{"formula": "CsAgS", "sg": "P6̄m2", "xc": "GGA-PBEsol", "m_h* (harmonic average over directions) [m0]": 0.369, "G_H [GPa]": 18.98, "isotropic Young's modulus in the Voigt–Reuss–Hill (VRH) scheme [GPa]": 48.56, "C11 [GPa]": 81.10, "C12 [GPa]": 38.41}
{"formula": "Pb5S4Se", "sg": "R-3m", "xc": "vdW-DF-cx", "remark": "doubtful: the gap is so narrow that the bands may be inverted", "m_h* (harmonic average over directions) [m0]": 0.107}
{"formula": "MgZnHg₂SeTe₃", "sg": "Pmm2", "xc": "r²SCAN", "m_h* (harmonic average over directions) [m0]": 0.148}
{"formula": "Cs₂AuF", "sg": "R3̄m", "xc": "r2SCAN-L", "m_h* (harmonic average over directions) [m0]": 2.673}
{"formula": "Na₂GeMoN₄", "sg": "I4̄", "xc": "GGA-PBEsol", "m_h* (harmonic average over directions) [m0]": 1.895, "G_H [GPa]": 39.87, "isotropic Young's modulus in the Voigt–Reuss–Hill (VRH) scheme [GPa]": 101.9, "C11 [GPa]": 137.1, "C12 [GPa]": 35.69}
{"formula": "NaLiSrSiO4", "sg": "I-4", "xc": "GGA-PBEsol", "m_h* (harmonic average over directions) [m0]": 5.212, "G_H [GPa]": 45.34, "isotropic Young's modulus in the Voigt–Reuss–Hill (VRH) scheme [GPa]": 116.0, "highest Gamma-point phonon wavenumber of the calculated cell [1/cm]": 852.9, "E_mix (ref. Li₂SrSiO₄ and Na₂SrSiO₄, both I4̄2m) [meV/atom]": -12.05, "polycrystalline Poisson's ratio ν (Hill average)": 0.279}
{"formula": "CsAuC₂", "sg": "P4₂/mmc", "xc": "r2SCAN-L", "remark": "doubtful", "m_h* (harmonic average over directions) [m0]": 0.833}
{"formula": "Cs₄Mg₂Cd₂As₃P", "sg": "Fmm2", "xc": "r²SCAN", "m_h* (harmonic average over directions) [m0]": 0.581, "E_mix (ref. Cs₂MgCdP₂ and Cs₂MgCdAs₂, both P4̄m2) [meV/atom]": 1.491}
{"formula": "BaSrMgB₂O₆", "sg": "Cm", "xc": "vdW-DF-C09", "remark": "doubtful", "m_h* (harmonic average over directions) [m0]": 1.323}
{"formula": "CuSc₂AsS₂", "sg": "I4̄m2", "xc": "r²SCAN", "m_h* (harmonic average over directions) [m0]": 1.243}
{"formula": "La₄S₄TeSe", "sg": "C2/m", "xc": "r2SCAN+D4+SOC", "m_h* (harmonic average over directions) [m0]": 1.523, "E_mix (ref. La₂S₂Te and La₂S₂Se, both Immm) [meV/atom]": 9.608}
{"formula": "SrBeSbH", "sg": "P3m1", "xc": "LAK", "m_h* (harmonic average over directions) [m0]": 0.329}
{"formula": "rock-salt SrO", "sg": "Fm-3m", "xc": "LDA (VWN)", "m_h* (harmonic average over directions) [m0]": 0.812}
{"formula": "Sn₃SSe₅", "sg": "P3m1", "xc": "TM", "m_h* (harmonic average over directions) [m0]": 0.531}
{"formula": "Ag₂InBSe₄", "sg": "I4̄", "xc": "GGA-PBEsol", "m_h* (harmonic average over directions) [m0]": 0.611, "G_H [GPa]": 16.09, "isotropic Young's modulus in the Voigt–Reuss–Hill (VRH) scheme [GPa]": 44.62, "C11 [GPa]": 85.13, "C12 [GPa]": 57.21}
{"formula": "SrGeSSe", "sg": "P4/mmm", "xc": "MS2", "m_h* (harmonic average over directions) [m0]": 0.128}
{"formula": "Cd2Si2P3As", "sg": "C2", "xc": "HSE", "m_h* (harmonic average over directions) [m0]": 0.264, "G_H [GPa]": 41.39, "isotropic Young's modulus in the Voigt–Reuss–Hill (VRH) scheme [GPa]": 105.8, "highest Gamma-point phonon wavenumber of the calculated cell [1/cm]": 486.8, "polycrystalline Poisson's ratio ν (Hill average)": 0.278, "polycrystalline longitudinal sound velocity [km/s]": 5.624}
{"formula": "Au₂CuPS₄", "sg": "I4̄", "xc": "r²SCAN", "m_h* (harmonic average over directions) [m0]": 0.712}
{"formula": "Mg₂CuAlSe₄", "sg": "I4̄2m", "xc": "SOGGA", "m_h* (harmonic average over directions) [m0]": 0.576, "G_H [GPa]": 18.64, "isotropic Young's modulus in the Voigt–Reuss–Hill (VRH) scheme [GPa]": 50.63, "C11 [GPa]": 73.40, "C12 [GPa]": 52.16}
{"formula": "Ag3Al2GaSe6", "sg": "P31m", "xc": "r²SCAN", "m_h* (harmonic average over directions) [m0]": 0.498, "E_mix (ref. AgAlSe₂ and AgGaSe₂, both P3m1) [meV/atom]": 1.030}
{"formula": "TiZr₂Se₃S₃", "sg": "P1", "xc": "r2SCAN+D3(BJ)", "m_h* (harmonic average over directions) [m0]": 0.514}
{"formula": "Ba₃Ca₃Sr₂Ta₄O₁₈", "sg": "P6̄", "xc": "GGA-PBEsol", "m_h* (harmonic average over directions) [m0]": 2.383, "highest Gamma-point phonon wavenumber of the calculated cell [1/cm]": 818.7}
{"formula": "LuSc₂AlO₆", "sg": "R3", "xc": "r²SCAN", "m_h* (harmonic average over directions) [m0]": 2.017, "highest Gamma-point phonon wavenumber of the calculated cell [1/cm]": 661.7, "E_mix (ref. LuSc₃O₆ and LuAl₃O₆, both R3) [meV/atom]": 39.58}
{"formula": "Hf₂TiSe₄S₂", "sg": "P1̄", "xc": "HSE03", "m_h* (harmonic average over directions) [m0]": 0.305}
{"formula": "HgGaAlS₃Se", "sg": "P1", "xc": "GGA-PBEsol", "m_h* (harmonic average over directions) [m0]": 0.388, "G_H [GPa]": 22.16, "isotropic Young's modulus in the Voigt–Reuss–Hill (VRH) scheme [GPa]": 56.16, "polycrystalline Poisson's ratio ν (Hill average)": 0.267, "polycrystalline longitudinal sound velocity [km/s]": 3.777}
{"formula": "CsRb₂AsF₆", "sg": "R3", "xc": "GGA-PBEsol", "m_h* (harmonic average over directions) [m0]": 2.522, "G_H [GPa]": 8.59, "isotropic Young's modulus in the Voigt–Reuss–Hill (VRH) scheme [GPa]": 23.11, "C11 [GPa]": 40.66, "C12 [GPa]": 25.56}
{"formula": "SrLaAgSe₃", "sg": "Cmcm", "xc": "r²SCAN", "m_h* (harmonic average over directions) [m0]": 0.762}
{"formula": "TaOBr₂I", "sg": "C2/m", "xc": "GGA-PBEsol", "m_h* (harmonic average over directions) [m0]": 1.359}
{"formula": "CsNaMg₂P₂", "sg": "P4mm", "xc": "r²SCAN", "m_h* (harmonic average over directions) [m0]": 0.744}
{"formula": "Y₄N₂Br₅Cl", "sg": "Cm", "xc": "r2SCAN+D3(BJ)-ATM", "m_h* (harmonic average over directions) [m0]": 2.720, "E_mix (ref. Y₂NCl₃ and Y₂NBr₃, both C2/m) [meV/atom]": -4.047}
{"formula": "MgIn2S4", "sg": "I-42m", "xc": "DFT-LDA", "m_h* (harmonic average over directions) [m0]": 0.401}
{"formula": "Na₆OTe₂", "sg": "Fm3̄m", "xc": "GGA-PBEsol", "remark": "doubtful", "m_h* (harmonic average over directions) [m0]": 1.417}